Crystal, Space group, Case, Theory, Electron affinity χ [eV], measured
ordered In0.5Ga0.5N (010), #8, 15.1 Å film, HSE06@PBE, 4.5, -
Ga2NP, R3m, "(11-20) surface, 7.0 Å film", GGA-PBEsol, 4.3, -
ZnGa2S4, #166, "2D form, 2 layers", DFT-LDA, 4.5, -
ordered Sc0.25Al0.75N (11-20), #156, 8.0 Å film, r2SCAN+rVV10, 2.2, -
cubic K2PtBr6 (111), #225, 11.5 Å film, r²SCAN, 5.0, -
NaO3Cl (001), #11, 6.2 Å film, vdW-DF-C09, 1.7, -
α-GeTe, R3m, "(11-20) surface, 6.2 Å film", HSE06@PBE, 4.2, "GeTe (R3m): electron affinity = 4.2 eV (2e+20 carriers per cm³, from Al-Al2O3-GeTe junction, tunnelling)"
alpha-CsCl (110), -, 23.0 Å film, HSE06@PBE, 0.7, -